Computed values

According to r²SCAN+rVV10, the band of the antisymmetric C-H stretch of CH3 bonded to N (mixed with the antisymmetric C-H stretch of CH3 bonded to C; the higher in wavenumber of 2 such; 6 modes per cell) at the reacting site after the step Hf(NEtMe)4 → Hf(NEtMe)3* + NEtMe* on clean Si(100)-p(2×2) with buckled dimers (1.2 nm² surface cell) (remark: not checked against measurements; this method's intensities are noisy on Si and Ge, and weak ones by twofold or more; the product may have lower forms) has an absolute IR intensity A per cell (E-field perpendicular to the surface) of 15 km/mol.